initially bare Ru(10-10), after adsorbing 4.4 I per nm², 0.92 nm² cell
functional: r2SCAN+rVV10
remark: from a provisional projection; r2SCAN+rVV10's magnetism here may be an artefact
⟨ICOHP⟩ of intact Ru–Ru back bonds, before modification, surface Ru sites taking up 1 added I: -1.64 eV
mean ICOHP per intact Ru–Ru back bond in the modified surface, surface Ru carrying 1 added I: -1.58 eV